DFT results

vacuum-separated HfO<sub>2</sub> (001) slab containing 6 cation planes and constructed from the tetragonal structure (space group P42/nmc), indexed with a = 3.6 Å, b = 3.6 Å, c = 5.2 Å, 2 × (O → NH) per 25 Å² on each surface / one-shot HSE06 on r²SCAN+rVV10 orbitals and geometries (remark: not checked against measurements; the bare film is only metastable; it may have no barrier to the lower form; only metastable) / substitution energy relative to the clean slab, per O replaced by NH, with NH<sub>3</sub> as reactant and H<sub>2</sub>O as by-product (negative if exothermic): 1.063 eV